[ωB97M-V/SMD//B3LYP-D4] aqueous HF2⁻ + In(OH)2(H2O)-AsH2 (InAs cluster model), fourth transition state of In-As bond cleavage, 3 further explicit waters, etchant at 1 mol/L, a path on which the metal first binds the new group; at this point: In-As breaks (remark: the vibrations don't confirm a saddle): Wiberg bond order between the central In and the leaving As = 0.22, IAO atomic charge on the departing As atom = 0.18 e